AuBiSSe in R3m
functional: r2SCAN and r2SCAN+rVV10
remark: signs depend on the cell's orientation
linear electrooptic coefficient r51 (ionic term): 0.05 pm/V

Ga₂O₇Si₂ in P2₁/c, vanadium-on-Ga substitution, in the growth regime where the defect forms most readily
functional: r2SCAN with HSE06 band edges
charge-state 0 formation energy (EF at the VB maximum): 0.26 eV

GaNi₁₂Zn₃ in P4/mmm
functional: r2SCAN+SOC
MAE per unit volume: -0.084 MJ/m³
MAE: -0.0077 meV per magnetic atom

Ag3MnSc3S8 in R-3m
functional: r2SCAN+SOC
m_orb(Mn) for M ∥ c: 0.003 Bohr magnetons
orbital contribution to the Mn magnetic moment with spins oriented along the a axis: 0.003 Bohr magnetons